Calculated properties

HSE06@PBE run on SnHfO₃ (space group R-3), sheet, 1L finished: calculated lowest direct bandgap = 5.077 eV
GGA-PBE run on rock-salt TiC (space group Fm-3m), (001) surface, 10.7 Å film finished: electronic DOS in a window of about ±0.2 eV centered on the Fermi energy = 0.162 states/eV per atom
GLLB-SC run on GeSc₂Te₄ (space group I-4m2) finished: calculated lowest direct bandgap = 0.921 eV
PW91 run on cadmium(II) telluride(110) surface, film thickness 11.7 Å (remark: doubtful: it includes the strain energy of another functional's geometry) finished: specific surface energy = 0.20 J/m^2
WC run on Y2ScAlN4 (space group R-3m), neutral Al-on-Sc antisite, 32-atom cell finished: calculated largest Eg near the Fermi energy = 0.233 eV, calculated gap between the highest occupied and lowest unoccupied levels = 0.233 eV
r²SCAN run on Hf₂Zr₃MoN₆ (space group Pm), neutral interstitial oxygen, supercell of 24 atoms finished: electronic DOS in a window of about ±0.4 eV centered on the Fermi energy = 0.282 states/eV per atom
r²SCAN run on hafnium(IV) oxide, (100) film, around 12 angstroms thick, outermost oxygen swapped out for sulfur finished: ionization potential = 6.82 eV
GGA-PBE run on LuCoMnSi2 (space group I-4m2) finished: lattice parameter a = 3.862 Å, unit-cell edge length c = 9.893 Å
revPBE run on gold(001) surface (space group Im-3m), film thickness 14.9 Å (remark: doubtful: it includes the strain energy of another functional's geometry) finished: specific surface energy = 0.82 J/m^2 [expt.: Au (fcc, Fm-3m): mean surface energy = 1.4 J/m²]
GGA-PBE run on B2 CoFe (space group Pm-3m), (110) surface, 8.0 Å film finished: mean nearest-neighbour (NN) spacing = 2.425 Å, separation of the film's two opposite outermost atomic planes = 6.098 Å, separation of the closest pair of atoms = 2.380 Å
GGA-PBEsol run on Pt₂CuAl₆ (space group P-3m1), germanium-on-aluminum substitution (next to 6 Al and 4 Pt), 4.17% Ge doping finished: electronic DOS in a window of about ±0.4 eV centered on the Fermi energy = 0.329 states/eV per atom
optB86b-vdW run on ordered WSe₁.₂₅Te₀.₇₅ (space group P3m1), antimony-on-selenium substitution (site 3 of 5), on 1 of 15 sublattice sites (remark: doubtful) finished: total magnetic moment per cell = 0.001 Bohr magnetons, maximum local spin moment = 0.000 Bohr magnetons
r²SCAN run on ordered Hg₀.₂Mg₀.₈S (space group Cm), bromine-on-sulfur substitution (site 2 of 5), on 1 of 15 sublattice sites finished: lattice parameter a = 7.020 Å, b lattice parameter = 4.053 Å, unit-cell edge length c = 16.94 Å, average nearest-neighbor distance at the 4-coordinate dopant site = 2.897 Å, per-atom volume change ΔV/V0 = 2.565 %
DFT-LDA run on H₄NF (space group P6₃mc), neutral fluorine vacancy defect, supercell size: 36 atoms, reference: pure elements (remark: doubtful: it includes the strain energy of another functional's geometry) finished: defect formation enthalpy ΔHf = 6.21 eV
Tersoff (force field) run on moganite (silicon(IV) oxide), (001) surface plane, film thickness 3.4 Å finished: specific surface energy = 2.50 J/m^2 [expt.: SiO2 (amorphous): mean surface energy = 0.26 J/m² (296 K, total surface energy (enthalpy), heat of solution)]
GGA-PBE run on manganese diboride (space group P6/mmm), iron-on-manganese substitution, on 1 of 8 sublattice sites (remark: not the ground state) finished: lattice parameter a = 2.985 Å, unit-cell edge length c = 2.931 Å, average nearest-neighbor distance at the 12-coordinate dopant site = 2.265 Å, per-atom volume change ΔV/V0 = -0.085 %